Calculated properties

Formula  Symmetry  Case  Functional  Electron affinity [eV]
PbSnS2  Pmmn, no. 59  (0 1 0) slab, d_slab = 5.8 Å  r2SCAN-L  2.70